DFT results

single B atom inserted into amorphous Ru50Ta50, mean over cells, at the most stable site
functional: r2SCAN meta-GGA
remark: a learned potential made the glass
nearest-neighbour distance of B: 2.09 Å
first-shell coordination number of B: 8

single B atom inserted into amorphous Ti35Al15N50, mean over cells, at the most stable site
functional: r2SCAN meta-GGA
remark: a most stable site has a host atom moved to another place, and a lower one may have been missed; a learned potential made the glass
nearest-neighbour distance of B: 1.47 Å
first-shell coordination number of B: 6